O$_{3}$ScTi in R$\bar{3}$c | MACE-MPA-0 (machine-learned potential) (remark: without LO-TO splitting) | top optical phonon: 561 cm-1
CrNNb in P4/nmm, +1.2% (001) biaxial strain | PBE | density of states within about 0.2 eV of the Fermi level: 0.420 states/eV per atom | energy relative to the unstrained cell: 6.570 meV/atom | mean in-plane stress, positive in tension: 7.782 GPa
B$_{2}$Cu$_{2}$O$_{6}$Sr in I4/mcm | mBJ (remark: not the ground state; doubtful) | net moment: 0.18 μB/atom
CoPd in R$\bar{3}$m, under an applied pressure of 3 GPa | r²SCAN | density of states within about 0.2 eV of the Fermi level: 0.987 states/eV per atom | mean Fermi velocity: 3.916 10⁵ m/s | spin polarisation near the Fermi level: -74.58 % | largest spin moment on one atom: 2.058 μB; vs measured: CoPd (phase not stated) at ambient pressure: ordered moment 1.97 μB (for Co, neutron diffraction)